{"formula": "Sn2Pb2Tl2Pd6Cs3", "sg": "P-3m1", "xc": "r2SCAN+rVV10", "formation energy [eV per atom]": -0.29}
{"formula": "RbLaO4C", "sg": "P-6m2", "case": "(11-20) slab", "xc": "r2SCAN meta-GGA", "surface energy [J/m²]": 0.52}
{"formula": "Ir4ThCsGe4", "sg": "P4/mmm", "xc": "r2SCAN meta-GGA", "remark": "the magnetic order is undecided", "magnetic moment [μB per atom]": 0.07}
{"formula": "Bi16Cu4Ni14Mg5Li6", "sg": "R-3m", "xc": "r2SCAN+rVV10", "shear modulus [GPa]": 33, "Young's modulus [GPa]": 85}
{"formula": "Cs2La2AsS2", "sg": "R-3m", "xc": "optB86b-vdW", "density [g/cm³]": 4.30, "energy above competing phases [meV/atom]": 33, "states at Fermi level [per eV per atom]": 0.35}
{"formula": "RhNaS2", "sg": "R-3m", "xc": "r2SCAN meta-GGA", "bulk modulus [GPa]": 74}
{"formula": "Sc12Co2Ru2IrSn", "sg": "Immm", "xc": "r2SCAN meta-GGA", "bulk modulus [GPa]": 85}
{"formula": "NbRbTeO6", "sg": "Imma", "xc": "r2SCAN+rVV10", "density [g/cm³]": 4.93, "energy above competing phases [meV/atom]": -90, "cohesive energy [eV/atom]": 5.13}
{"formula": "AcTe2", "sg": "P2_1/c", "case": "(100) slab", "xc": "r2SCAN+rVV10", "surface energy [J/m²]": 0.53}
{"formula": "In5O6HCl4", "sg": "P2_1/m", "xc": "G0W0 with spin-orbit coupling", "calculated band gap [eV]": 3.74}
{"formula": "rhombohedral AlBiO3", "xc": "r2SCAN meta-GGA", "density [g/cm³]": 8.47, "energy above competing phases [meV/atom]": 53, "cohesive energy [eV/atom]": 5.14, "measured": "density 8.201 g/cm³ (perovskite, from unit-cell volume)"}
{"formula": "RbTlCuNbOTe3", "sg": "P21/c", "case": "Sb on Te's site", "xc": "derived from HSE06, and from the study of a defect (r2SCAN, against HSE06's band edges)", "distance of the dopant's acceptor level from the nearer band edge [eV]": 0.81}
{"formula": "Zr10Hf2YC8O8", "sg": "C2/m", "xc": "r2SCAN meta-GGA", "magnetic moment [μB per atom]": 0.00}
{"formula": "GaSi4Te", "sg": "R3m", "xc": "HSE06 hybrid DFT", "calculated least direct gap [eV]": 1.71}
{"formula": "Ga6Be2PtIr7", "sg": "P4mm", "case": "(001) slab", "xc": "r2SCAN meta-GGA", "surface energy [J/m²]": 1.64}
{"formula": "GeS2 (germanium(IV) sulfide)", "sg": "Fdd2", "xc": "HSE06 hybrid DFT", "magnetic moment [μB per atom]": 0.00}